DFT results

Within PBEsol on HSE06 geometries, a nearest-neighbor Nb_Zr–Va_O pair in baddeleyite (O2Zr) (charge +2, spin 1/2, on the O site with 3 Zr at a mean 2.09 Å, about C1 symmetry, nucleus: Zr with 7 O at 2.05 to 2.28 Å, 3.4 Å from the atom with the most spin) (remark: hardly checked against measurements for such a metal; the isotropic part lacks core polarization) is found to have an anisotropic component (A∥ − A_iso)/2 of the ⁹¹Zr hyperfine tensor of -0.96 MHz.

Ga on Hf's site next to Ti on Hf's site in HfZrO4 [Pc] (polar orthorhombic phase, Hf and Zr in alternate (001) planes, charge 0, spin 1/2, about C1 symmetry, nucleus: Zr with 7 O at 2.03 to 2.25 Å, 2.18 Å from the atom with the most spin) was studied in DD-PBE0 on HSE06 geometries (remark: hardly checked against measurements for such a metal; a lower, rearranged state exists; the isotropic part lacks core polarization), where its anisotropic component (A∥ − A_iso)/2 of the ⁹¹Zr hyperfine tensor equals -0.37 MHz.